Calculated properties

crystal  space group  method  result
tetragonal Pd12Pt3Al  P4/mmm  r2SCAN  magnetisation 0.13 T; spin polarisation at Fermi level -21 %
cubic RbNa4Cu3F12  Im-3  r2SCAN  magnetisation 0.089 T; spin polarisation at Fermi level 100 %
rhombohedral Zn3FeCr8Se16  R3m  r2SCAN  magnetisation 0.40 T
rhombohedral Ti4Co3  R-3  r2SCAN  magnetisation 0.10 T; spin polarisation at Fermi level 72 %
Mn2Co2NiIrGa2  P-4m2  r2SCAN  magnetisation 1.10 T; spin polarisation at Fermi level 42 %
orthorhombic Ba6Si2Sb  Immm  r2SCAN  magnetisation 0.019 T; spin polarisation at Fermi level -8 %
monoclinic Tl2UNpS6  P21/c  r²SCAN+rVV10  magnetisation 0.13 T
hexagonal Y2Fe6Co6P7  P-6  r2SCAN  magnetisation 0.17 T; spin polarisation at Fermi level 68 %